At the HSE06+D3 level, beta-cuprous iodide [P-3m1, No. 164] shows a net magnetic moment of 0.0 μB/atom.

At the r2SCAN meta-GGA level, LuCoSi [Pnma, No. 62] shows a net magnetic moment of 0.0 μB/atom.

At the vdW-DF3-opt2 level, Pb2TiO4 [P42/mbc, No. 135] shows a net magnetic moment of 0.0 μB/atom.

At the r2SCAN meta-GGA level, InSbO4 [P21/c] shows a net magnetic moment of 0.0 μB/atom.

According to r2SCAN+U, Ni2NbBO6 [Pnma, No. 62] has a net magnetic moment of 0.0 μB/atom.

At the r2SCAN meta-GGA level, NbWC [P3m1, No. 156] shows a net magnetic moment of 0.0 μB/atom.

According to r2SCAN meta-GGA, FeNi3 [Cmmm, No. 65] has a net magnetic moment of 1.3 μB/atom. As measured, FeNi3 (Cu3Au type, Pm-3m) has a saturation moment per atom of 1.2 μB (ordered, approximate).

At the r2SCAN+rVV10 level, CuBF4 [Pbca] shows a net magnetic moment of 0.0 μB/atom.

According to r2SCAN meta-GGA, NiFeHf3Mo17S39 [P1, No. 1] has a net magnetic moment of 0.0 μB/atom.

According to DFT (PBEsol), BaLaY4O8 [Pmn21] has a net magnetic moment of 0.0 μB/atom.

At the HSE06+D3 level, chalcopyrite MgSnAs2 shows a net magnetic moment of 0.0 μB/atom.

At the r2SCAN meta-GGA level, chalcopyrite copper gallium ditelluride shows a net magnetic moment of 0.0 μB/atom.

According to r2SCANh, AuTi15O32 [C2/m, No. 12] (remark: the magnetic order is undecided) has a net magnetic moment of 0.0 μB/atom.

At the r2SCAN+rVV10 level, Th3PaC4 [R-3m, No. 166] shows a net magnetic moment of 0.0 μB/atom.

At the r2SCAN meta-GGA level, Nb8Ga3N4 [P-6m2, No. 187] shows a net magnetic moment of 0.0 μB/atom.

According to r2SCAN+rVV10, LiMgMnIn12Ga2As16 [Fmm2, No. 42] (remark: the magnetic order is undecided) has a net magnetic moment of 0.1 μB/atom.

According to r2SCAN+rVV10, Sb3AsS4Br4 [P1, No. 1] has a net magnetic moment of 0.0 μB/atom.

According to r2SCAN meta-GGA, Na3LiMg(SO4)3 [Ia-3, No. 206] has a net magnetic moment of 0.0 μB/atom.

According to r2SCAN meta-GGA, double perovskite Ca2ScTaO6 has a net magnetic moment of 0.0 μB/atom.

At the r2SCAN meta-GGA level, α-terbium metaborate (remark: 4f moments left out) shows a net magnetic moment of 0.0 μB/atom.

At the r2SCAN meta-GGA level, Ir8Ge7B [Pm, No. 6] shows a net magnetic moment of 0.0 μB/atom.

At the r2SCAN meta-GGA level, Sc10Pt9 [I4/m, No. 87] shows a net magnetic moment of 0.0 μB/atom.

According to r2SCAN meta-GGA, VSeS [F-43m, No. 216] has a net magnetic moment of 0.0 μB/atom.

According to r2SCAN meta-GGA, La2Fe14B [P42/mnm] has a net magnetic moment of 2.0 μB/atom. As measured, La2Fe14B (phase not stated) has a saturation moment per atom of 1.8 μB (4.2 K, at 14 T).

According to r2SCAN+rVV10, Y5Ge2Sb2 [Cmce, No. 64] (remark: the magnetic order is undecided) has a net magnetic moment of 0.0 μB/atom.

At the DFT (PBEsol) level, Ho2ScHfB8 [P6/mmm, No. 191] (remark: 4f moments left out) shows a net magnetic moment of 0.0 μB/atom.

At the r2SCAN meta-GGA level, BaY2Pd3 [P4/mmm] shows a net magnetic moment of 0.0 μB/atom.

According to r2SCAN+U, RbCu3Ni4(P2O6F)(P2O7)3 [P1, No. 1] (remark: the magnetic order is undecided) has a net magnetic moment of 0.0 μB/atom.

According to r2SCAN meta-GGA, In2GaN3 [P61, No. 169] has a net magnetic moment of 0.0 μB/atom.

According to r2SCAN+rVV10, RbAl7O2N6 [Cmc21] has a net magnetic moment of 0.0 μB/atom.

According to r2SCAN meta-GGA, ScInSe2 [P63/mmc, No. 194] has a net magnetic moment of 0.0 μB/atom.

According to r2SCAN meta-GGA, CuBe7Zn4 [R-3m] has a net magnetic moment of 0.0 μB/atom.